| formula | case | functional | CQ(²⁵Mg) [MHz] | spin-up minus spin-down electron count in the atom's Voronoi cell [electrons] |
|---|---|---|---|---|
| MgO | N atom occupying an O lattice site adjacent to a N atom occupying an O lattice site, charge +2, spin 1, about D2h symmetry, nucleus: Mg with 5 O at 2.03 to 2.11 Å and 1 N at 2.34 Å, 2.34 Å from the atom with the most spin, mean of 4 alike | DD-PBE0 on HSE06 geometries | 4.52 | 0.025 |